Calculated properties

r2SCAN+rVV10 gives C14H12N2O6 in P2_1/c an electrons per atom (filled shells, N 2p) of 1.9 and a band centre from the valence band top (filled shells, N 2p) of -7.61 eV. r2SCAN+rVV10 gives CdBi2 in I4122 a sunlight absorbed by an opaque piece of 40 %, a daylight through a 10 nm film of 11 %, a width of hyperbolic range of 0.00 eV and a mean interband ε2 from 800 to 2500 nm of 21. DFT-r2SCAN gives V2CoIr in P4/mmm a largest spin moment within a sphere of 1.05 μB. DFT-r2SCAN gives Rb2Cu2CrS4 in P4_2/mcm an electrons per atom (filled shells, S 3p) of 4.9 and a band centre from the valence band top (filled shells, S 3p) of -3.71 eV. DFT-r2SCAN gives Sr2IrNbO6 in P2_1/m an electrons per atom (filled shells, Ir 5d) of 7.0, a band centre from the valence band top (filled shells, Ir 5d) of -3.15 eV, an electrons per atom (filled shells, Nb 4d) of 2.7, a band centre from the valence band top (filled shells, Nb 4d) of -6.21 eV, an electrons per atom (filled shells, O 2p) of 5.0 and a band centre from the valence band top (filled shells, O 2p) of -4.94 eV. DFT-r2SCAN gives SrRuRhB2 in I-4m2 an interband ε2 (0.5 eV) of 0.20, an interband ε2 (0.75 eV) of 0.14, an interband ε2 (1 eV) of 3.8, an interband ε2 (1.25 eV) of 6.3, an interband ε2 (1.5 eV) of 5.0 and an interband ε2 (2 eV) of 10. r2SCAN+rVV10 predicts that Ba2SeF2 in I4/mmm has an energy above hull of 15 meV/atom, a cohesive energy of 5.26 eV/atom and a density of 5.42 g/cm³. r2SCAN+rVV10 gives ScCl (scandium monochloride) in R-3m a volume of 23 Å³ per atom.